DFT results

- TaSnSe₄ (space group C2/m), 2D form, 3L: r2SCAN DOS within ~0.2 eV of EF 0.401 states/eV per atom
- ZrSnSe₄ (space group P2/m): rev-vdW-DF2 DOS within ~0.2 eV of EF 0.292 states/eV per atom
- CaLa₂Ir, (112̄0) slab, ~8 Å thick, indexed on the ordered crystal's axes, outermost Ca replaced by Ba: r2SCAN DOS within ~0.2 eV of EF 1.289 states/eV per atom
- TiMoSe₄ (space group Cm), 2D form, 2L: LDA DOS within ~0.2 eV of EF 0.572 states/eV per atom